First-principles data

1. NbTaK2O6 in P4mm, (001) plane strained biaxially by +2%, remaining dimensions unchanged: r²SCAN strain energy per atom 14.44 meV/atom, average in-plane normal stress (+ tensile, − compressive) 9.081 GPa